Relaxed structures from a DFT study of Bi on Al's site in In3AlAs4 (P-43m)

They can include metastable forms and reference structures, such as a clean host or a free molecule. Learned potentials proposed many of the starting structures, and made any amorphous part.

A periodic cell (Al5As24BiIn18, charge +2), relaxed in r2SCAN+rVV10:
48
Lattice="-5.9727 -5.9727 5.9727 -5.9727 5.9727 5.9727 -5.9727 0 -11.9455" pbc="T T T"
As -7.386 1.424 -7.403
In -8.887 -2.93 -6.022
Al -5.967 -0.002 -5.964
In -8.896 2.938 -5.896
As -4.559 1.449 -4.558
As -7.391 -1.411 -4.527
As -10.511 1.413 -4.54
As -10.374 -4.412 -4.409
In -3.06 -0.057 -3.052
In -8.95 0.004 -2.977
In -14.867 0.07 -3.041
In -5.968 2.982 -2.978
In -11.982 -2.92 -2.924
In -11.868 2.951 -2.939
As -16.337 -1.568 -1.573
As -10.494 -1.411 -1.414
As -4.574 -1.424 -1.436
As -13.352 1.423 -1.418
As -7.405 1.44 -1.439
As -10.506 4.546 -1.407
In -8.961 -2.992 -0.002
Al -11.918 0.003 0.016
Al -6.004 0.001 -0.018
In -8.96 2.965 0.002
As -13.347 -1.425 1.434
As -7.428 -1.413 1.413
As -10.516 1.438 1.44
As -4.568 1.42 1.413
As -7.415 4.548 1.409
As -1.581 -1.568 1.569
In -5.933 -2.919 2.917
In -6.049 2.949 2.933
In -8.968 0.004 2.977
In -3.049 0.074 3.037
In -11.953 2.981 2.978
In -14.863 -0.062 3.05
As -7.548 -4.405 4.403
As -10.531 -1.408 4.526
As -7.407 1.415 4.539
As -4.556 -1.434 4.557
As -13.364 1.448 4.555
In -9.025 2.939 5.895
In -9.036 -2.927 6.022
Al -11.957 -0.001 5.964
Al -5.972 0.014 5.971
Bi -5.977 5.967 5.968
As -7.388 -1.435 7.384
As -10.531 1.421 7.401

A periodic cell (Al5As24BiIn18), relaxed in r2SCAN+rVV10:
48
Lattice="-5.9727 -5.9727 5.9727 -5.9727 5.9727 5.9727 -5.9727 0 -11.9455" pbc="T T T"
As -10.33 4.327 -7.573
As -10.537 -1.419 -7.376
As -7.364 1.385 -7.434
Bi -11.937 -5.963 -5.959
In -8.888 -2.9 -5.978
Al -11.938 0.018 -5.962
Al -5.928 0.014 -5.994
In -8.87 2.916 -5.949
As -13.342 -1.422 -4.556
As -4.557 1.479 -4.591
As -7.348 -1.37 -4.537
As -10.508 1.439 -4.536
As -13.553 4.316 -4.352
As -10.303 -4.316 -4.327
In -3.044 0.019 -3.052
In -5.976 -2.968 -2.979
In -14.864 0.012 -2.996
In -8.959 0.005 -2.994
In -11.947 -2.906 -2.906
In -11.915 2.921 -2.895
As -7.401 1.443 -1.453
As -10.513 -1.355 -1.382
As -4.527 -1.426 -1.445
As -13.37 1.401 -1.357
As -10.482 4.54 -1.422
Al -5.965 0.014 -0.06
In -8.95 -2.932 0.003
In -8.952 2.968 0.006
Al -11.938 0.013 0.083
As -7.392 -1.357 1.396
As -4.53 1.402 1.374
As -7.42 4.539 1.435
As -13.372 -1.434 1.462
As -10.506 1.45 1.47
In -5.959 -2.907 2.922
In -5.984 2.923 2.914
In -11.928 -2.976 3
In -8.945 0.011 3.002
In -3.038 0.01 3.01
In -14.863 0.015 3.055
As -7.592 -4.331 4.35
As -10.553 -1.367 4.547
As -7.394 1.438 4.55
As -13.348 1.473 4.599
In -9.018 -2.9 5.985
Al -11.972 0.013 6.01
In -9.036 2.914 5.959
As -10.54 1.387 7.449

A periodic cell (Al5As24BiIn18, charge -2), relaxed in r2SCAN+rVV10 with forces of up to 0.12 eV/Å left:
48
Lattice="-5.9727 -5.9727 5.9727 -5.9727 5.9727 5.9727 -5.9727 0 -11.9455" pbc="T T T"
As -7.332 1.384 -7.432
In -8.906 -2.813 -6.069
Al -5.891 0.027 -5.968
In -8.884 2.935 -5.977
Bi -11.401 5.518 -5.422
As -7.35 -1.343 -4.568
As -10.519 1.444 -4.545
As -4.498 1.48 -4.544
As -10.24 -4.045 -4.258
In -6.035 -2.965 -2.972
In -8.985 -0.011 -3.009
In -12.039 -2.811 -2.924
In -2.908 0.155 -2.934
In -11.949 2.949 -2.922
As -4.539 -1.393 -1.506
As -7.413 1.435 -1.453
As -10.543 -1.333 -1.367
As -13.399 1.398 -1.364
As -10.502 4.525 -1.396
Al -5.955 0.001 -0.056
In -8.949 -2.951 -0.044
In -8.952 2.977 0.018
Al -11.959 0.028 0.088
As -4.53 1.448 1.31
As -7.411 -1.37 1.385
As -7.448 4.578 1.435
As -13.366 -1.443 1.458
As -10.533 1.475 1.472
As -1.73 -1.704 1.668
In -15.025 -0.027 2.911
In -6.01 2.929 2.859
In -11.921 -2.976 2.999
In -6.117 -2.977 3.001
In -8.973 0.013 2.977
In -3.056 0.078 2.981
As -4.303 4.258 4.249
As -10.542 -1.377 4.549
As -4.613 -1.367 4.495
As -13.408 1.402 4.533
As -7.414 1.452 4.525
As -7.261 -4.607 4.66
In -8.912 -2.983 5.824
In -9.079 2.94 5.917
Al -11.988 0.02 5.99
Al -5.975 0.023 5.975
As -7.449 -1.365 7.345
As -10.611 1.448 7.413
In -8.963 0.069 8.905

A periodic cell (Al5As24BiIn18, charge -1, atomic moments summing to 0.6 μB), relaxed in r2SCAN+rVV10:
48
Lattice="-5.9727 -5.9727 5.9727 -5.9727 5.9727 5.9727 -5.9727 0 -11.9455" pbc="T T T"
As -10.341 4.258 -7.575
As -10.489 -1.434 -7.415
As -7.388 1.349 -7.437
Al -11.909 -0.006 -5.992
Al -5.93 0.005 -6.008
In -8.903 2.862 -5.951
In -8.902 -2.933 -5.946
As -13.321 -1.447 -4.573
As -4.561 1.449 -4.592
As -13.297 4.518 -4.605
As -7.336 -1.374 -4.536
As -10.528 1.408 -4.507
As -10.24 -4.246 -4.171
In -5.99 -2.983 -2.961
In -14.882 -0.06 -2.984
In -3.073 -0.052 -3.049
In -8.962 -0.021 -2.986
In -12.027 2.946 -2.975
In -11.976 -2.896 -2.848
As -7.402 1.444 -1.467
As -4.526 -1.479 -1.411
As -13.394 1.395 -1.372
As -10.521 4.481 -1.428
As -10.521 -1.345 -1.34
Al -5.961 0.017 -0.083
In -8.956 -2.945 0.018
In -8.951 2.963 0.01
Al -11.948 0.039 0.084
As -13.392 -1.442 1.435
As -7.388 -1.345 1.372
As -4.52 1.359 1.379
As -10.509 1.449 1.485
As -7.397 4.51 1.453
In -5.968 -2.913 2.914
In -2.94 -0.095 2.913
In -5.977 2.851 2.931
In -11.934 -2.976 2.977
In -8.959 -0.021 3.006
In -14.87 -0.049 3.094
As -7.747 -4.229 4.238
As -10.593 -1.363 4.557
As -7.418 1.399 4.562
As -13.36 1.451 4.62
Bi -5.661 -5.504 5.658
In -9.059 -2.897 6.005
Al -11.969 0.032 6.035
In -8.944 2.948 6.048
As -10.508 1.394 7.462

A periodic cell (Al5As24BiIn18, charge +1, atomic moments summing to 0.5 μB), relaxed in r2SCAN+rVV10:
48
Lattice="-5.9727 -5.9727 5.9727 -5.9727 5.9727 5.9727 -5.9727 0 -11.9455" pbc="T T T"
As -10.346 4.362 -7.566
As -7.378 1.401 -7.422
In -8.89 -2.918 -6.005
Al -5.952 0 -5.985
In -8.885 2.924 -5.928
As -13.353 -1.434 -4.562
As -4.565 1.459 -4.577
As -7.373 -1.394 -4.537
As -10.515 1.424 -4.544
As -10.341 -4.372 -4.372
In -3.06 -0.025 -3.054
In -5.979 -2.988 -2.996
In -14.868 0.037 -3.026
In -8.959 0.002 -2.992
In -11.967 -2.919 -2.919
In -11.899 2.937 -2.926
As -7.407 1.437 -1.452
As -10.507 -1.388 -1.404
As -4.558 -1.431 -1.444
As -13.364 1.409 -1.395
As -10.497 4.54 -1.421
In -8.963 -2.969 -0.003
Al -11.931 0.004 0.041
Al -5.991 0.002 -0.042
Bi -0.002 -0.001 -0.001
In -8.958 2.964 -0.002
As -13.362 -1.432 1.443
As -7.416 -1.392 1.401
As -10.511 1.437 1.448
As -4.555 1.406 1.391
As -7.423 4.539 1.42
In -5.953 -2.918 2.918
In -6.019 2.933 2.922
In -11.939 -2.985 2.995
In -8.96 0.001 2.988
In -3.05 0.038 3.023
In -14.861 -0.026 3.051
As -7.58 -4.371 4.37
As -10.546 -1.391 4.536
As -7.405 1.423 4.541
As -4.566 -1.433 4.56
As -13.357 1.459 4.575
In -9.035 2.923 5.924
In -9.031 -2.918 6.002
Al -11.97 0.002 5.985
Al -5.974 0.011 5.972
As -10.541 1.401 7.422
As -7.576 4.359 7.564

A periodic cell (Al5As24BiIn18, charge -1, atomic moments summing to 0.5 μB), relaxed in r2SCAN+rVV10 with forces of up to 0.15 eV/Å left:
48
Lattice="-5.9727 -5.9727 5.9727 -5.9727 5.9727 5.9727 -5.9727 0 -11.9455" pbc="T T T"
As -7.377 1.37 -7.45
As -10.519 -1.432 -7.39
As -10.491 4.402 -7.424
In -8.855 -2.891 -5.978
Al -11.942 -0.005 -5.963
Al -5.919 0.021 -6.013
In -8.927 2.9 -6.011
Bi -12.014 -5.519 -5.883
As -4.543 1.457 -4.598
As -13.364 -1.433 -4.537
As -7.311 -1.357 -4.537
As -10.498 1.4 -4.534
As -13.439 4.334 -4.454
As -10.173 -4.201 -4.199
In -3.043 -0.042 -3.062
In -5.97 -2.975 -2.967
In -8.949 -0.018 -2.988
In -11.951 -2.897 -2.88
In -14.936 -0.077 -2.928
In -11.962 2.868 -2.931
As -7.393 1.449 -1.469
As -4.511 -1.459 -1.417
As -13.393 1.369 -1.358
As -10.509 4.498 -1.441
As -10.521 -1.336 -1.35
Al -5.955 0.025 -0.084
In -8.951 -2.939 -0.002
In -8.95 2.967 0.003
Al -11.947 0.022 0.1
As -13.388 -1.468 1.428
As -7.388 -1.335 1.353
As -4.504 1.373 1.371
As -10.504 1.448 1.477
As -7.389 4.492 1.452
In -5.943 -2.885 2.873
In -11.923 -2.976 2.977
In -2.975 -0.068 2.953
In -8.951 -0.017 2.999
In -5.912 2.892 2.953
In -14.85 -0.044 3.068
As -7.702 -4.205 4.197
As -7.392 1.402 4.534
As -10.583 -1.36 4.552
As -13.35 1.456 4.606
In -9.032 -2.905 5.977
Al -11.983 0.017 6.027
In -8.989 2.876 5.998
As -10.525 1.363 7.463

A periodic cell (Al11As48BiIn36, charge +2), relaxed in r2SCAN+rVV10:
96
Lattice="5.9727 11.9455 5.9727 5.9727 5.9727 -11.9455 -5.9727 11.9455 -5.9727" pbc="T T T"
In 0.059 14.87 -14.865
As 1.434 16.488 -13.352
In 2.921 9.027 -11.887
Al 0.005 11.949 -11.942
In -2.973 14.946 -11.944
In 3 14.923 -11.929
Al 0.006 17.92 -11.928
In 2.984 20.899 -11.933
As 4.543 10.538 -10.514
As 1.43 13.372 -10.518
As -1.422 16.492 -10.513
As 4.546 16.493 -10.517
As 1.43 19.347 -10.511
As 4.542 22.462 -10.518
In -2.917 12.008 -9.025
In 0.022 14.944 -8.967
In 5.953 14.919 -8.969
In 2.986 17.915 -8.963
In 5.957 20.899 -8.961
In 2.983 23.878 -8.962
In 2.922 6.036 -8.892
In 0.002 8.973 -8.947
In 5.915 9.028 -8.889
In 2.979 11.962 -8.947
As 4.544 7.404 -7.377
As 1.434 10.519 -7.396
As 7.418 10.535 -7.377
As -1.402 13.377 -7.404
As 4.544 13.374 -7.395
As 1.438 16.49 -7.402
As 7.378 16.486 -7.406
As 4.541 19.343 -7.406
As 1.425 22.459 -7.406
As 7.381 22.477 -7.421
As 4.524 25.303 -7.388
Al 0.005 5.976 -5.969
In 2.981 8.971 -5.953
Al 0.02 11.947 -5.968
Al 5.958 11.943 -5.965
In 2.986 14.93 -5.976
In 8.888 14.863 -6.032
In -2.914 15 -6.033
Al 0.01 17.916 -5.989
Al 5.954 17.915 -5.975
In 2.986 20.906 -5.992
In -2.918 8.896 -5.913
As 1.451 19.331 -4.566
As 4.559 22.445 -4.565
As 1.429 7.4 -4.545
As -1.404 10.515 -4.54
As 4.545 10.517 -4.537
As 1.436 13.374 -4.543
As 7.38 13.358 -4.523
As -1.403 16.508 -4.53
As 4.541 16.487 -4.549
As 7.38 19.346 -4.545
As -4.4 13.524 -4.401
As 10.371 16.348 -4.403
In 0.059 3.055 -3.053
In -0.057 20.836 -3.058
In -2.973 5.976 -2.974
In 3.001 5.989 -2.996
In 0.019 8.95 -2.974
In 5.971 8.957 -2.989
In 2.985 11.942 -2.988
In 0.014 14.926 -2.99
In 5.955 14.933 -2.988
In 2.985 17.905 -2.99
In -2.919 11.889 -2.921
As 1.573 22.319 -1.576
As 1.434 4.565 -1.432
As -1.424 7.404 -1.425
As 4.551 7.401 -1.43
As 1.431 10.52 -1.428
As -1.412 13.393 -1.414
As 4.541 13.37 -1.432
As 1.429 16.488 -1.431
As 7.382 16.472 -1.415
As -1.428 19.328 -1.43
As 4.558 19.329 -1.449
Bi 0.003 0.003 -0.001
Al 0.003 5.984 0.001
In 2.978 8.946 -0.02
Al -0.001 11.935 -0.002
Al 5.972 11.943 -0.02
In 2.986 14.925 -0.016
Al 0.001 17.898 -0.001
As 1.428 7.404 1.427
As 4.541 10.513 1.405
As 1.41 13.391 1.41
As 7.401 13.374 1.407
As 4.525 16.505 1.407
As 1.428 19.33 1.428
In 2.917 11.885 2.916
In 2.975 5.97 2.973
As 4.399 13.519 4.399

A periodic cell (Al11As48BiIn36), relaxed in r2SCAN+rVV10:
96
Lattice="5.9727 11.9455 5.9727 5.9727 5.9727 -11.9455 -5.9727 11.9455 -5.9727" pbc="T T T"
In -0.001 14.868 -14.867
As 1.425 16.493 -13.378
In 2.985 14.934 -11.951
In 2.925 9.023 -11.938
Al 0.008 11.947 -11.949
Al -0.002 17.918 -11.946
In 2.984 20.912 -11.944
Bi 5.976 29.85 -11.939
As 4.541 10.523 -10.516
As 1.432 13.374 -10.526
As -1.431 16.491 -10.521
As 4.546 16.485 -10.524
As 1.427 19.349 -10.522
As 4.541 22.472 -10.517
In 0.007 8.956 -8.963
In -2.919 11.952 -9.026
In 2.981 11.952 -8.96
In -0.001 14.923 -8.975
In 5.967 14.928 -8.96
In 2.991 17.918 -8.972
In 5.969 20.908 -8.966
In 2.978 23.89 -8.955
In 2.915 5.977 -8.893
In 5.961 9.031 -8.888
As 4.539 7.401 -7.402
As 1.424 10.518 -7.404
As 7.402 10.569 -7.351
As -1.428 13.375 -7.404
As 4.538 13.372 -7.4
As 1.436 16.473 -7.429
As 7.398 16.486 -7.403
As 4.549 19.345 -7.412
As 1.423 22.458 -7.4
As 7.372 22.5 -7.426
As 4.524 25.285 -7.36
In 2.982 2.983 -5.967
Al -0.005 5.974 -5.964
In -2.922 8.895 -5.972
In 2.97 8.948 -5.974
Al 0 11.946 -5.973
In 2.983 14.931 -5.977
In 8.88 14.857 -5.978
In -2.915 15.006 -5.983
Al 0.032 17.917 -6.013
Al 5.971 17.916 -5.978
In 3.003 20.914 -5.984
Al 5.932 11.943 -5.941
As 4.546 16.486 -4.551
As 1.459 19.315 -4.6
As 7.404 19.342 -4.551
As 4.595 22.448 -4.579
As 1.418 7.401 -4.54
As -1.432 10.52 -4.548
As 4.515 10.499 -4.538
As 7.343 13.34 -4.513
As 1.424 13.376 -4.544
As -1.378 16.544 -4.543
As -4.354 13.587 -4.355
As 10.302 16.282 -4.343
In -0.005 20.832 -3.063
In 0.007 3.05 -3.047
In -2.991 5.984 -2.991
In 2.986 5.979 -2.991
In -0.005 8.961 -2.987
In 5.968 8.958 -2.99
In 2.975 11.944 -2.981
In 0.001 14.94 -2.988
In 5.96 14.94 -2.971
In 2.991 17.917 -2.995
In -2.935 11.946 -2.936
As 1.629 22.258 -1.639
As 1.43 4.55 -1.431
As -1.43 7.401 -1.429
As 4.545 7.399 -1.434
As 1.422 10.511 -1.426
As -1.401 13.388 -1.401
As 4.533 13.37 -1.423
As 1.43 16.499 -1.432
As 7.364 16.475 -1.377
As 4.585 19.313 -1.449
As -1.428 19.352 -1.427
Al -0.001 5.974 -0.001
In 2.986 8.954 -0.004
Al -0.002 11.94 -0.001
Al 5.97 11.943 -0.001
In 2.979 14.934 -0.003
Al -0.001 17.919 -0.001
As 1.427 7.398 1.428
As 4.542 10.514 1.425
As 1.397 13.382 1.398
As 7.395 13.37 1.432
As 4.519 16.527 1.4
As 1.422 19.356 1.424
In 2.931 11.937 2.931
In 2.987 5.976 2.988
As 4.361 13.561 4.362

A periodic cell (Al11As48BiIn36, charge +1, atomic moments summing to 0.5 μB), relaxed in r2SCAN+rVV10:
96
Lattice="5.9727 11.9455 5.9727 5.9727 5.9727 -11.9455 -5.9727 11.9455 -5.9727" pbc="T T T"
In 0.035 14.874 -14.867
As 1.434 16.493 -13.364
Al 0.007 11.953 -11.951
In 2.924 9.03 -11.918
In 2.996 14.93 -11.94
Al 0.002 17.922 -11.941
In 2.986 20.909 -11.941
As 4.544 10.533 -10.518
As 1.431 13.374 -10.525
As -1.425 16.495 -10.519
As 4.549 16.493 -10.524
As 1.429 19.35 -10.521
As 4.545 22.473 -10.522
In 0.007 8.97 -8.959
In -2.916 11.981 -9.029
In 2.982 11.96 -8.957
In 0.013 14.937 -8.974
In 5.96 14.925 -8.969
In 2.99 17.919 -8.972
In 5.964 20.907 -8.968
In 2.982 23.886 -8.962
In 2.921 6.011 -8.898
In 5.941 9.032 -8.893
As 4.542 7.407 -7.392
As 1.432 10.522 -7.403
As 7.412 10.555 -7.368
As -1.414 13.379 -7.409
As 4.543 13.376 -7.4
As 1.438 16.486 -7.419
As 7.388 16.489 -7.412
As 4.547 19.345 -7.413
As 1.423 22.463 -7.406
As 7.377 22.493 -7.429
As 4.525 25.299 -7.38
In 2.993 2.997 -5.973
Al 0.002 5.979 -5.972
In 2.978 8.963 -5.965
Bi -5.969 11.947 -5.977
Al 0.011 11.949 -5.975
Al 5.949 11.948 -5.957
In 2.985 14.933 -5.981
In 8.886 14.865 -6.011
In -2.913 15.003 -6.01
Al 0.022 17.92 -6.003
Al 5.966 17.919 -5.981
In 2.995 20.913 -5.995
In -2.913 8.898 -5.945
As 4.545 16.49 -4.556
As 1.457 19.327 -4.587
As 7.393 19.35 -4.552
As 4.578 22.449 -4.578
As 1.425 7.401 -4.546
As -1.413 10.52 -4.545
As 4.533 10.514 -4.541
As 1.431 13.377 -4.548
As 7.366 13.355 -4.522
As -1.389 16.528 -4.539
As -4.369 13.558 -4.374
As 10.337 16.313 -4.374
In 0.034 3.056 -3.054
In -0.028 20.838 -3.066
In -2.979 5.984 -2.986
In 2.995 5.987 -2.995
In 0.012 8.958 -2.982
In 5.971 8.961 -2.994
In 2.981 11.946 -2.989
In 0.012 14.937 -2.993
In 5.958 14.94 -2.985
In 2.99 17.913 -2.998
In -2.921 11.919 -2.928
As 1.608 22.285 -1.612
As 4.574 19.324 -1.455
As 1.435 4.559 -1.434
As -1.423 7.406 -1.43
As 4.552 7.403 -1.435
As 1.429 10.521 -1.429
As -1.404 13.396 -1.41
As 4.54 13.372 -1.432
As 1.432 16.499 -1.434
As 7.376 16.478 -1.403
As -1.427 19.345 -1.434
Al 0.003 5.98 -0.003
In 2.984 8.952 -0.017
Al 0.001 11.943 -0.005
Al 5.972 11.948 -0.011
In 2.985 14.933 -0.015
Al 0.002 17.916 -0.005
As 1.429 7.404 1.423
As 4.542 10.516 1.41
As 1.406 13.391 1.4
As 7.402 13.377 1.418
As 4.524 16.52 1.399
As 1.429 19.348 1.423
In 2.925 11.914 2.917
In 2.983 5.977 2.976
As 4.373 13.55 4.368

A periodic cell (Al5As24BiIn18, charge +2), relaxed in HSE06:
48
Lattice="-5.9727 -5.9727 5.9727 -5.9727 5.9727 5.9727 -5.9727 0 -11.9455" pbc="T T T"
As -7.387 1.423 -7.409
In -8.892 -2.928 -6.02
Al -5.965 0 -5.967
In -8.896 2.937 -5.906
As -4.557 1.45 -4.554
As -7.391 -1.412 -4.531
As -10.51 1.421 -4.54
As -10.386 -4.42 -4.417
In -3.056 -0.056 -3.051
In -8.951 0.001 -2.979
In -14.872 0.064 -3.039
In -5.97 2.982 -2.976
In -11.982 -2.919 -2.924
In -11.875 2.944 -2.935
As -16.354 -1.556 -1.56
As -10.497 -1.411 -1.414
As -4.566 -1.428 -1.438
As -13.364 1.422 -1.417
As -7.407 1.439 -1.439
As -10.507 4.544 -1.415
In -8.961 -2.991 -0.002
Al -11.924 0.003 0.018
Al -5.997 0.003 -0.019
Bi -0.002 0.001 -0.003
In -8.961 2.966 -0.001
As -13.355 -1.429 1.436
As -7.424 -1.413 1.412
As -10.512 1.438 1.438
As -4.555 1.422 1.414
As -7.414 4.543 1.415
As -1.563 -1.556 1.557
In -5.935 -2.918 2.92
In -6.042 2.944 2.931
In -14.865 -0.057 3.049
In -8.968 0 2.978
In -3.046 0.065 3.036
In -11.949 2.981 2.973
As -7.535 -4.417 4.413
As -10.531 -1.409 4.53
As -7.409 1.422 4.538
As -4.557 -1.432 4.555
As -13.365 1.451 4.553
In -9.023 2.938 5.901
In -9.03 -2.926 6.016
Al -11.959 0.001 5.967
Al -5.974 0.016 5.972
As -7.391 -1.434 7.388
As -10.531 1.424 7.407

A periodic cell (Al5As24BiIn18, charge +1, net moment 1 μB), relaxed in HSE06:
48
Lattice="-5.9727 -5.9727 5.9727 -5.9727 5.9727 5.9727 -5.9727 0 -11.9455" pbc="T T T"
As -10.346 4.362 -7.566
As -7.378 1.401 -7.422
In -8.89 -2.918 -6.005
Al -5.952 0 -5.985
In -8.885 2.924 -5.928
As -13.353 -1.434 -4.562
As -4.565 1.459 -4.577
As -7.373 -1.394 -4.537
As -10.515 1.424 -4.544
As -10.341 -4.372 -4.372
In -3.06 -0.025 -3.054
In -5.979 -2.988 -2.996
In -14.868 0.037 -3.026
In -8.959 0.002 -2.992
In -11.967 -2.919 -2.919
In -11.899 2.937 -2.926
As -7.407 1.437 -1.452
As -10.507 -1.388 -1.404
As -4.558 -1.431 -1.444
As -13.364 1.409 -1.395
As -10.497 4.54 -1.421
In -8.963 -2.969 -0.003
Al -11.931 0.004 0.041
Al -5.991 0.002 -0.042
Bi -0.002 -0.001 -0.001
In -8.958 2.964 -0.002
As -13.362 -1.432 1.443
As -7.416 -1.392 1.401
As -10.511 1.437 1.448
As -4.555 1.406 1.391
As -7.423 4.539 1.42
In -5.953 -2.918 2.918
In -6.019 2.933 2.922
In -11.939 -2.985 2.995
In -8.96 0.001 2.988
In -3.05 0.038 3.023
In -14.861 -0.026 3.051
As -7.58 -4.371 4.37
As -10.546 -1.391 4.536
As -7.405 1.423 4.541
As -4.566 -1.433 4.56
As -13.357 1.459 4.575
In -9.035 2.923 5.924
In -9.031 -2.918 6.002
Al -11.97 0.002 5.985
Al -5.974 0.011 5.972
As -10.541 1.401 7.422
As -7.576 4.359 7.564

A periodic cell (Al5As24BiIn18), relaxed in HSE06:
48
Lattice="-5.9727 -5.9727 5.9727 -5.9727 5.9727 5.9727 -5.9727 0 -11.9455" pbc="T T T"
As -10.33 4.336 -7.571
As -10.532 -1.421 -7.375
As -7.364 1.396 -7.434
Bi -11.94 -5.959 -5.959
In -8.889 -2.903 -5.97
Al -11.939 0.017 -5.964
Al -5.932 0.016 -5.994
In -8.878 2.919 -5.955
As -13.344 -1.423 -4.556
As -4.556 1.476 -4.585
As -7.348 -1.372 -4.534
As -10.505 1.438 -4.534
As -13.552 4.328 -4.355
As -10.305 -4.327 -4.329
In -3.043 0.009 -3.052
In -5.973 -2.969 -2.978
In -14.87 0.008 -3.002
In -8.954 0.007 -2.99
In -11.941 -2.906 -2.912
In -11.923 2.924 -2.906
As -7.397 1.45 -1.451
As -10.511 -1.359 -1.382
As -4.527 -1.428 -1.441
As -13.377 1.406 -1.366
As -10.488 4.537 -1.427
Al -5.965 0.015 -0.053
In -8.951 -2.94 0.003
In -8.952 2.973 0.005
Al -11.94 0.016 0.073
As -7.395 -1.364 1.397
As -4.526 1.407 1.38
As -7.415 4.534 1.439
As -13.377 -1.431 1.457
As -10.506 1.452 1.467
In -5.963 -2.907 2.928
In -5.978 2.926 2.922
In -11.931 -2.972 2.994
In -8.949 0.008 3.001
In -3.034 0.008 3.014
In -14.86 0.011 3.061
As -7.595 -4.335 4.346
As -10.552 -1.373 4.549
As -7.398 1.438 4.547
As -13.344 1.473 4.599
In -9.013 -2.906 5.98
Al -11.969 0.013 6.011
In -9.027 2.919 5.965
As -10.54 1.397 7.448

A periodic cell (Al5As24BiIn18, charge -2), relaxed in HSE06:
48
Lattice="-5.9727 -5.9727 5.9727 -5.9727 5.9727 5.9727 -5.9727 0 -11.9455" pbc="T T T"
As -7.343 1.391 -7.433
In -8.906 -2.818 -6.06
Al -5.898 0.03 -5.975
In -8.892 2.941 -5.975
Bi -11.395 5.518 -5.416
As -7.349 -1.344 -4.564
As -4.502 1.48 -4.552
As -10.519 1.443 -4.545
As -10.234 -4.058 -4.253
In -6.036 -2.966 -2.968
In -8.985 -0.012 -3.008
In -12.031 -2.817 -2.924
In -2.918 0.154 -2.943
In -11.947 2.956 -2.929
As -4.536 -1.394 -1.505
As -7.412 1.439 -1.458
As -10.541 -1.337 -1.367
As -13.394 1.406 -1.367
As -10.5 4.521 -1.395
Al -5.955 0.005 -0.059
In -8.947 -2.953 -0.044
In -8.95 2.976 0.019
Al -11.958 0.031 0.087
As -4.527 1.447 1.315
As -7.413 -1.367 1.383
As -7.449 4.575 1.439
As -13.361 -1.448 1.457
As -10.533 1.478 1.478
As -1.714 -1.695 1.653
In -15.024 -0.041 2.909
In -6.005 2.93 2.865
In -11.915 -2.976 2.998
In -6.114 -2.971 2.993
In -8.971 0.013 2.98
In -3.052 0.065 2.979
As -4.317 4.269 4.265
As -10.544 -1.372 4.549
As -4.609 -1.374 4.496
As -13.414 1.399 4.529
As -7.416 1.455 4.526
As -7.287 -4.582 4.634
In -8.921 -2.977 5.826
In -9.079 2.938 5.923
Al -11.991 0.027 5.993
Al -5.976 0.02 5.973
As -7.447 -1.372 7.346
As -10.604 1.442 7.424
In -8.957 0.059 8.913

A periodic cell (Al5As24BiIn18, charge -1, net moment 1 μB), relaxed in HSE06:
48
Lattice="-5.9727 -5.9727 5.9727 -5.9727 5.9727 5.9727 -5.9727 0 -11.9455" pbc="T T T"
As -10.338 4.263 -7.578
As -10.491 -1.432 -7.414
As -7.387 1.348 -7.436
In -8.905 -2.934 -5.95
Al -11.91 -0.003 -5.992
Al -5.931 0.004 -6.002
In -8.903 2.867 -5.955
As -13.325 -1.441 -4.573
As -4.56 1.453 -4.585
As -13.303 4.518 -4.596
As -7.343 -1.378 -4.536
As -10.528 1.415 -4.508
As -10.255 -4.264 -4.193
In -5.988 -2.98 -2.961
In -14.882 -0.054 -2.987
In -8.964 -0.018 -2.987
In -3.068 -0.044 -3.045
In -12.025 2.954 -2.977
In -11.978 -2.903 -2.861
As -7.405 1.447 -1.465
As -4.521 -1.477 -1.413
As -13.391 1.398 -1.378
As -10.519 4.485 -1.43
As -10.523 -1.353 -1.35
Al -5.962 0.014 -0.08
In -8.956 -2.945 0.02
In -8.954 2.966 0.01
Al -11.949 0.036 0.078
As -13.395 -1.443 1.437
As -7.387 -1.349 1.379
As -4.521 1.359 1.384
As -10.509 1.449 1.484
As -7.401 4.51 1.456
In -5.965 -2.917 2.92
In -2.941 -0.096 2.916
In -5.978 2.857 2.934
In -11.938 -2.973 2.98
In -8.958 -0.019 3.008
In -14.872 -0.043 3.091
As -7.726 -4.246 4.258
As -10.585 -1.369 4.559
As -7.421 1.407 4.564
As -13.362 1.454 4.616
Bi -5.653 -5.528 5.649
In -9.053 -2.904 6.007
Al -11.97 0.029 6.032
In -8.943 2.955 6.054
As -10.509 1.395 7.457

A periodic cell (Al5As24BiIn18, charge +2), relaxed in DD-RSH-CAM:
48
Lattice="-5.9727 -5.9727 5.9727 -5.9727 5.9727 5.9727 -5.9727 0 -11.9455" pbc="T T T"
As -7.384 1.42 -7.407
In -8.892 -2.928 -6.021
Al -5.965 0 -5.966
In -8.896 2.937 -5.905
As -4.56 1.448 -4.556
As -7.389 -1.409 -4.533
As -10.513 1.418 -4.544
As -10.388 -4.422 -4.419
In -3.056 -0.057 -3.05
In -8.952 0.002 -2.979
In -14.871 0.064 -3.039
In -5.97 2.982 -2.976
In -11.982 -2.919 -2.924
In -11.875 2.944 -2.935
As -16.355 -1.555 -1.559
As -10.499 -1.409 -1.411
As -4.57 -1.424 -1.434
As -13.36 1.419 -1.414
As -7.405 1.437 -1.437
As -10.51 4.548 -1.411
In -8.961 -2.991 -0.002
Al -11.923 0.003 0.018
Al -5.999 0.003 -0.019
Bi -0.002 0 -0.003
In -8.961 2.967 -0.001
As -13.352 -1.425 1.433
As -7.422 -1.411 1.41
As -10.514 1.436 1.436
As -4.559 1.418 1.411
As -7.411 4.547 1.411
As -1.563 -1.555 1.556
In -5.935 -2.919 2.92
In -6.043 2.944 2.932
In -14.865 -0.058 3.049
In -8.968 0.001 2.978
In -3.047 0.065 3.037
In -11.949 2.981 2.974
As -7.533 -4.419 4.415
As -10.534 -1.407 4.532
As -7.406 1.419 4.541
As -4.56 -1.431 4.559
As -13.362 1.449 4.555
In -9.024 2.938 5.901
In -9.03 -2.927 6.017
Al -11.959 0.002 5.966
Al -5.974 0.016 5.971
As -7.387 -1.432 7.384
As -10.534 1.42 7.404
